DFT results

| formula | space group | functional | remark | highest-frequency Γ mode without LO–TO splitting [cm^-1] |
|---|---|---|---|---|
| BeCu2I4 | I-42m | PBEsol | without LO-TO splitting | 433 |
| ScWN3 | P2_1/m | MACE-MPA-0 (machine-learned potential) | without LO-TO splitting | 809 |
| AuZn2Ga | P4/mmm | vdW-DF2 | doubtful: it relaxed to a cell whose proportions differ from the given one's by over 8%; without LO-TO splitting | 180 |
| Sr2PdCuAs4 | Amm2 | PET-OMAD-S (machine-learned potential) | without LO-TO splitting | 213 |
| Au2Sn3 | R-3c | PBEsol | without LO-TO splitting | 173 |
| TaNb2Ge2 | P4/mbm | PET-MAD-S 1.6 (machine-learned potential) | without LO-TO splitting | 268 |
| RhPCl2 | P3m1 | rVV10 | without LO-TO splitting | 580 |
| TlAlPo2 | I4/mcm | PET-MAD-S 1.6 (machine-learned potential) | without LO-TO splitting | 321 |
| W5Ag2 | C2/m | EAM (force field) | without LO-TO splitting | 222 |
| Ca2RhF8 | C2/m | PBEsol | without LO-TO splitting | 643 |
| TlCdCrCl6 | P312 | PBEsol | without LO-TO splitting | 318 |
| La2PdGe2 | C2/m | PET-OMAD-S (machine-learned potential) | without LO-TO splitting | 230 |
| PtV2Te6 | C2/m | rVV10 | without LO-TO splitting | 260 |
| MgPdF4 | Cmmm | PBEsol | without LO-TO splitting | 472 |
| Ru3NiAl6 | Amm2 | PBEsol | without LO-TO splitting | 412 |
| CaYCu2Ge2 | P-3m1 | PET-OMAD-S (machine-learned potential) | without LO-TO splitting | 231 |
| In2Au2Sn | P2_1/m | PBEsol | without LO-TO splitting | 166 |
| HfPt2Cu | Pmmn | MACE-MPA-0 (machine-learned potential) | without LO-TO splitting | 170 |
| Sc6Si2C | Fm-3m | PBEsol | without LO-TO splitting | 577 |
| La3RhPt2In3 | P-62m | MACE-MPA-0 (machine-learned potential) | without LO-TO splitting | 171 |
| LuBiO2 | R-3m | MACE-MPA-0 (machine-learned potential) | without LO-TO splitting | 547 |
| Sr4Mg3Al | P4/mmm | SevenNet-0 (machine-learned potential) | without LO-TO splitting | 146 |
| TiTaO4 | P2_1/c | PBEsol | without LO-TO splitting | 732 |
| Ti2RuNiSb2 | I-42d | SevenNet-l3i5 (machine-learned potential) | without LO-TO splitting | 242 |